DFT results

ZnCdO₂ (Cm, No. 8) / hybrid DFT (HSE06) / calculated smallest direct gap: 1.443 eV